First-principles data

optB88-vdW predicts that BaSrSbI [R3m, #160] (remark: doubtful) has a mean electron effective mass of 0.41 m_e.
TASK gives NaHgInBr$_{6}$ [P312, #149] a mean electron effective mass of 0.62 m_e.
PBEsol gives Sr2AgO2Cl [R-3m] a mean electron effective mass of 0.62 m_e.
HLE16 predicts that CaSnSe$_{2}$ [P4/mmm, #123] has a mean electron effective mass of 0.14 m_e.
PBEsol predicts that ordered Mg$_{0.5}$Cd$_{0.5}$SnP$_{2}$ [I$\bar{4}$, #82] has a mean electron effective mass of 0.09 m_e.
PBEsol predicts that Ca4MgZnP2As2 [Cm] has a mean electron effective mass of 0.33 m_e.
EV93 gives InBN$_{2}$ [P$\bar{4}$m2, #115] a mean electron effective mass of 0.17 m_e.
LDA gives Ga$_{2}$AlB$_{2}$N$_{5}$ [Imm2, #44] (remark: doubtful) a mean electron effective mass of 0.45 m_e.
r²SCAN predicts that ZnIn3PTe4 [P1] has a mean electron effective mass of 0.11 m_e.
r²SCAN+D4 predicts that Cd$_{3}$Al$_{2}$Te$_{6}$ [R3, #146] has a mean electron effective mass of 0.17 m_e.
r²SCAN+D3(BJ)-ATM gives Lu4N2O3 [C2/m] a mean electron effective mass of 0.78 m_e.
revTPSS predicts that Mg5SeS2Te2 [Imm2] has a mean electron effective mass of 0.23 m_e.